rutile (titanium dioxide), under uniaxial strain of +1% in the [001] direction by PBEsol -> lowest optical phonon frequency at Γ (imaginary shown as negative) 30.80 1/cm, relative permittivity ε$_r$ (electronic contribution, averaged over directions) 8.028, static refractive index n(0) averaged over directions 2.833; vs experiment: unstrained TiO2 (rutile, P42/mnm): electronic permittivity 7.3 (square of refractive index), refractive index 2.58 (single crystal, at 633 nm)